* gallium nitride (GaN), gallium-site calcium adjacent to gallium-site silicon, charge +1, spin 1/2, about C1 symmetry, nucleus: Ga with 4 N at 1.92 to 1.96 Å, 1.96 Å from the atom with the most spin: PBEsol on HSE06 geometries ⁶⁹Ga quadrupole coupling constant 13.7 MHz, local spin population from Voronoi analysis -0.002 electrons